[HSE06 with spin–orbit coupling] InAs0.5Sb0.5/InSb on InAs0.5Sb0.5(001): theoretical second layer's gap = 0.117 eV
[r²SCAN+rVV10] In(101) deposited on Mo2N(100), coincidence cell 4: work of separation = 2.14 J/m², shortest distance across = 2.54 Å, contact potential = -0.0359 eV
[r²SCAN+rVV10] V(100) deposited on HgCdTe2(001) [zincblende (100)]: shortest distance across = 2.62 Å, interface dipole = -0.515 eV
[r2SCAN] a-Si0.7Tb0.3O1.13N0.48/GaN (remark: a learned potential made the glass): insulator density = 4.34 g/cm³, insulator's optical permittivity = 3.17
[r²SCAN+rVV10] Li(111) deposited on DyH2(111): work of separation = 0.911 J/m², shortest distance across = 1.78 Å, contact potential = -0.0643 eV
[r²SCAN+rVV10 with HSE06 band edges] Fm-3m YH2(111) on R-3m Bi2GeTe4(0001) (remark: this method failed a lab check: a barrier's change between two metals on one substrate): hole barrier = 0.281 eV
[r²SCAN+rVV10 with HSE06 band edges] P63/mmc Co(0001) on R3m GeTe(11-20) (remark: this method failed a lab check: a barrier's change between two metals on one substrate): electron barrier = 0.454 eV
[r²SCAN+rVV10] HfSiS–α-In2Se3 monolayer (octahedral In down) interface: unrelaxed work of separation = 0.328 J/m², spacing = 3.05 Å, work function of the contact = 4.71 eV, change of vacuum level on adding the sheet = -0.793 eV
[r²SCAN with HSE06 band edges] Ru2Si contact on ZnS(110) (remark: this method failed a lab check: a barrier's change between two contacts on one III–V crystal; this method failed a lab check: a barrier's change between two nitrides or other such compounds on Si or Ge): electron barrier = 1.47 eV, hole barrier = 1.89 eV
[r²SCAN+rVV10] YbHg(100) deposited on bcc W(100): work of separation = 2.88 J/m², shortest distance across = 2.90 Å, contact potential = -1.04 eV
[r²SCAN+rVV10] MgPd(110) deposited on Si3Ge(112) [diamond structure (110)]: shortest distance across = 2.40 Å, interface dipole = -0.756 eV
[r²SCAN+rVV10] Fm-3m Co2MnSi(110) on Pm-3m ErMg(110): work of separation = 3.56 J/m², shortest distance across = 2.71 Å, contact potential = 0.883 eV
[r²SCAN+rVV10 with HSE06 band edges] KHoS2(0001)/Rb2PtS2(011) heterojunction (remark: 4f levels left out): valence offset (film less substrate) = -0.591 eV, conduction offset (film less substrate) = 0.179 eV
[r2SCAN] Ti6Ga2H (P-3m1, no. 164): formation energy = -0.39 eV per atom
[r²SCAN+rVV10 with HSE06 band edges] Cu(110)–WS2 monolayer interface (remark: this method failed a lab check: a barrier's change between two contacts, against spectra): electron barrier = 0.563 eV, hole barrier = 1.50 eV
[r²SCAN+rVV10 with HSE06 band edges] SrTiO3(100)/CaHCl(001) heterojunction: valence offset (film less substrate) = 0.854 eV, conduction offset (film less substrate) = -0.732 eV
[r²SCAN+rVV10 with HSE06 band edges] PbSe(111)/Si(111) heterojunction, coincidence cell 3: valence offset (film less substrate) = 0.510 eV, conduction offset (film less substrate) = -0.295 eV
[r2SCAN] Fe2Co3 (I4/mmm, no. 139): shear modulus = 122 GPa, Young's modulus = 304 GPa
[r²SCAN+rVV10] InGaSb2(100) [zincblende (110)] deposited on MgWO4(010): work of separation = 0.259 J/m², shortest distance across = 3.00 Å, interface dipole = -0.121 eV
[r²SCAN with HSE06 band edges] Cu on Ga2AsSb(001) (remark: this method failed a lab check: a barrier's change between two contacts on one III–V crystal; this method failed a lab check: a barrier's change between two nitrides or other such compounds on Si or Ge): electron barrier = 0.157 eV, hole barrier = 0.254 eV
[r²SCAN+rVV10] Pm-3m NdHg(111) on P4/mmm CoPt(101): work of separation = 2.91 J/m², shortest distance across = 2.45 Å, contact potential = -2.49 eV
[r²SCAN+rVV10] NdAlO3(11-20) deposited on SrTiO3(110), coincidence cell 2: work of separation = 3.29 J/m², shortest distance across = 1.90 Å, interface dipole = 0.392 eV
[r²SCAN+rVV10 with HSE06 band edges] MgI2(0001)/In2Si2O7(010) heterojunction: valence offset (film less substrate) = 0.371 eV, conduction offset (film less substrate) = -0.270 eV
[r²SCAN+rVV10] monolayer BiOCl on Cu(100): unrelaxed work of separation = 0.458 J/m², spacing = 2.52 Å, work function of the contact = 4.59 eV, change of vacuum level on adding the sheet = -0.284 eV